Computed values

Calculations on a substitutional Be impurity at the C site (Be_C) in Si2CN4 (Aea2, no. 41) with HSE06 (remark: this charge state isn't settled) yield a shortest Be–N bond length, q = -1 of 1.45 Å, an off-center displacement of Be (charge state -1) of 0.26 Å, a shortest Be–N bond length, q = -2 of 1.46 Å and an off-center displacement of Be (charge state -2) of 0.63 Å.